Simulation summary

amorphous SiO2 surface with 1.4 free OH/nm², etch step (*O)2SiF2 + HCl(g) → (*O)SiClF2 + *OH (HCl breaking the Si-O back bond; once the site has reacted with 1 HF), Si site, starting coordination 2 F (1.58, 1.58 Å) + 2 O (1.59, 1.61 Å), rupture of the 1.59 Å bond, lateral cell area 1.45 nm² by transition-state theory on r2SCAN+rVV10 (remark: this method missed its lab check on barriers; one patch of a glass that a learned potential made; one site of one small amorphous model; the surface is metastable, as it has a lower form) -> log10 of the rate of crossing the barrier in s⁻¹ (from the gas at 1 Torr, per free site, 25 °C) -16.2, log10 of the rate of crossing the barrier in s⁻¹ (from the gas at 1 Torr, per free site, 250 °C) -8.6, log10 of the rate of crossing the barrier in s⁻¹ (from the gas at 1 Torr, per free site, 600 °C) -4.5, log10 of the rate constant of crossing the barrier in s⁻¹ (from the adsorbed state, 25 °C) -12.3, log10 of the rate constant of crossing the barrier in s⁻¹ (from the adsorbed state, 250 °C) -2.2, log10 of the rate constant of crossing the barrier in s⁻¹ (from the adsorbed state, 600 °C) 3.1
Cl/Ge(111) at a coverage of one Cl on every top-layer Ge atom, etch step F(g) → F (on the site's own Ge), with none of the surface's bonds parted (the first reaction of F• near the Ge-Ge back bond of (*Ge)3GeCl), 1.25 nm² surface cell by rev-vdW-DF2//r2SCAN+rVV10 (remark: r2SCAN+rVV10 missed its lab check on barriers; a barrierless path may exist; a state is metallic, and so sensitive to the k-mesh; another bond may react more easily; semilocal DFT tends to lower or remove radicals' barriers; the etchant has already bound at the start; the saddle covers only part of the step; the saddle may be that of another motion) -> reverse barrier 0.05 eV
amorphous Ga2O3, Ga atom (bonded to 5 O; to 4 O without the defect; 3.81 Å from the defect) at an O vacancy holding two H (charge 0; as two H on metals; the missing O was bonded to 3 Ga; nearest metals Ga at 1.7 Å, Ga at 2.1 Å, Ga at 2.9 Å, Ga at 3.2 Å and Ga at 3.5 Å) by DFT-r2SCAN (remark: such values missed their lab check; a learned potential made the glass) -> quadrupole coupling C_Q of ⁷¹Ga -26.6 MHz, field-gradient asymmetry η 0.43
hydroxylated α-Al2O3 (0001) facet with bridge-bonded OH at a surface concentration of 15.3/nm², C atom (in a molecule with no bond to the surface; bonded to 2 H and 2 C; one of 2 alike) of intact adsorbed Ru(EtCp)2, adsorbate coverage of 0.73 per nm² by HSE06 ΔSCF on r2SCAN+rVV10 geometries (remark: not checked against measurements) -> core-level C 1s binding-energy shift (relative to C bonded to 2 H and 2 C in gaseous Ru(EtCp)2) -0.74 eV
In-Ga-Zn oxide (amorphous, 1:3:2 metal atomic ratio), O atom (bonded to 1 In and 2 Ga; 2.94 Å from the defect) (the higher in coupling of 2 such) at interstitial H (charge -1; as H on metal; nearest metals Ga at 1.8 Å, In at 1.9 Å, Ga at 3.1 Å, Ga at 3.3 Å and Ga at 3.3 Å) by HSE06 on r2SCAN geometries (remark: such values missed their lab check; a learned potential made the glass; usually not the lowest form at this charge; includes a lasting rearrangement of the glass) -> quadrupole coupling C_Q of ¹⁷O 5.79 MHz
initially bare amorphous HfO2, then modified (added HF: 15.1 per nm²), recoil ejection of HfF3 from the surface, kick along the outward normal to the group HfF3 as a whole, which has 3 Hf-F bonds to the surface and whose Hf lies 1.54 Å below the highest atom, 1.19 nm² cell at 0 K by r2SCAN molecular dynamics (remark: not checked against measurements; it probably comes clear as an ion, and the cost of making it neutral is counted; may be off, as the trajectory didn't conserve energy well; a learned potential made the glass; the threshold for a recoil of one of its atoms alone could be quite different) -> threshold recoil energy (at which the Hf leaves as HfF5) 14.3 eV
the reaction Rh(PF3)* → Rh* + PF3* on Rh(111) precovered with 6.0 P per nm², 1.01 nm² cell by RPBE//rev-vdW-DF2 (remark: this method puts whole depositions too far uphill; the surface itself rearranges) -> reaction energy (each species adsorbed separately) 0.44 eV
amorphous InGaZnO4 with 6.9 OH per nm², band of the O-H stretch of OH bonded to Ga (one mode per cell) at the reacting site after the step O-MoO2Cl* + H2O → O-MoO2(OH)* + HCl (earlier: MoO2Cl2 binds at O-H and loses Cl as HCl), 1.2 nm² cell by DFT-PBEsol (remark: not checked against measurements; one small patch, and a learned potential made the glass; the product may have lower forms; rough, from few k-points) -> infrared intensity (per cell, summed over both in-plane directions) 53 km/mol
4H-CSi, platinum interstitial (Pt(i)), 4H polytype, charge -2, atom: C with 3 Si at 1.80 to 1.86 Å and 1 Pt at 2.04 Å, 2.0 Å from the defect by HSE06 ΔSCF on r2SCAN geometries (remark: such values missed their lab check) -> core-level C 1s binding-energy shift (relative to the same site in the perfect crystal) -1.57 eV, core-level C 1s binding-energy shift (relative to the mean over C's sites in the perfect crystal) -1.59 eV
gaseous TaCl5(AsH3), name: (arsine)pentachlorotantalum by CCSD(T)//ωB97X-D3(BJ) (remark: not checked against measurements) -> vertical ionization energy 10.45 eV, vertical electron affinity 2.09 eV, adiabatic electron affinity 2.44 eV, anion vertical detachment energy 2.73 eV
MoF6 adsorbed on Mo(110) precovered with 5.3 CO per nm², 1.12 nm² cell by rev-vdW-DF2 (remark: the layer rearranges into a higher form than its reference, and a lower one may exist; an adsorbed state may be short-lived) -> shortest bond from adsorbate F to surface Mo 2.11 Å, longest Mo-F bond length within the adsorbate 2.06 Å
bond scission in CoH(PF3)4* to give CoH(PF3)3* and PF3* on Si-terminated CoSi2(111) with a pre-existing I adlayer of 4.7 atoms per nm², surface cell area 1.49 nm² by harmonic transition-state theory on r2SCAN+rVV10//rev-vdW-DF2 (remark: the same calculation in rev-vdW-DF2 missed its lab check on clean surfaces' barriers; only an estimate, as no saddle converged; may be too fast, as any rise to the separated fragments isn't counted) -> log10 of the forward rate constant in s⁻¹ (200 °C) -9.2, log10 of the forward rate constant in s⁻¹ (300 °C) -5.1, log10 of the forward rate constant in s⁻¹ (400 °C) -2.2, log10 of the reaction probability per collision from the gas (300 °C, if the layer doesn't block it) -18.2
bimolecular gas-phase exchange Ti(C2H5)Cl3 + Zn(C2H5)2 → Ti(C2H5)2Cl2 + Zn(C2H5)Cl by ωB97X-D3(BJ) -> activation entropy at 298 K and 1 bar (from separated reactants, singlet path) -210.8 J/(mol K), zero-point contribution to the activation enthalpy (from separated reactants, singlet path) 6.4 kJ/mol
a-In-Ga-O (cation ratio In:Ga = 3:1), O atom (neighbours In at 2.14 Å (which has 5 O), In at 2.17 Å (6 O), In at 2.26 Å (6 O), In at 2.40 Å (6 O)), defect-free quenched configuration #4, spectral broadening 1 eV, measured ZnO peak used as the energy calibration standard by r2SCAN with half a core hole (remark: not checked against measurements; a learned potential made the glass) -> peak cross-section of the O K-edge absorption (1st of 2 peaks) 1.03 Mb, peak cross-section of the O K-edge absorption (2nd of 2 peaks) 1.19 Mb
Ir(100) slab with a NH2 adsorbate layer, surface cell area 1.19 nm² by r2SCAN+rVV10//rev-vdW-DF2 -> mean formation energy per adsorbate (10.1 per nm², against NH3(g) and H2(g)) -0.59 eV, mean formation energy per adsorbate (11.8 per nm², against NH3(g) and H2(g)) -0.43 eV, mean formation energy per adsorbate (13.4 per nm², against NH3(g) and H2(g)) -0.30 eV
Si(111), with one OH on each top Si atom, band of the O-H stretch of hydrogen-bonded OH bonded to Si (one mode per cell) at the reacting site after the step O-H* + HfCl4 → O-HfCl3* + HCl, 1.2 nm² cell by DFT-PBEsol (remark: an idealized termination; the product may have lower forms) -> harmonic wavenumber 3348 cm-1